Computed values

SCAN+rVV10 predicts that InTaO4 [Cmmm] has a calculated electronic band gap of 2.9 eV.

r2SCAN+SOC predicts that CrB-type niobium monoboride ((010)-plane biaxial strain: +4.5%, cell clamped out of plane) has a calculated electronic band gap of 0.0 eV. In the lab, unstrained NbB (B_f, Cmcm) shows a band gap of 0 eV (a metal, no gap).

PET-OMat-S (machine-learned potential) predicts that Nb2NiAl3 [R-3m] has a wavenumber of the lowest-lying optical phonon at the Brillouin zone centre (negative if imaginary) of 123.9 cm^-1.

r2SCAN gives K2 La1 O4 Y1 [P2/m, no. 10] (applied [010]–[001] shear of +3.38%) (remark: without LO-TO splitting) a highest phonon wavenumber at q = 0 (without LO–TO splitting) of 487 cm^-1.

revM06 predicts that Ge1 La2 Mo1 O8 [I-4, no. 82] ((001)-plane biaxial strain: +2.4%, cell clamped out of plane) has a calculated electronic band gap of 6.0 eV.

PET-MAD-S 1.6 (machine-learned potential) predicts that Al1 In1 Li2 S3 Se1 [P1, no. 1] (-0.8% (001) biaxial strain) has a strain energy of 0.400 meV/atom and an average in-plane normal stress (+ tensile, − compressive) of -0.366 GPa.

DD-r2SCANH predicts that Ba1 Hf2 O6 Sr1 [R3, no. 146] (pressurized to 10 GPa) has a calculated minimum direct band gap of 7.487 eV.

HSE06+D3(BJ) gives tantalum disulphide [R-3m, no. 166] (applied [11-20]–[1-100] shear of +2.25%) a calculated electronic band gap of 0.0 eV.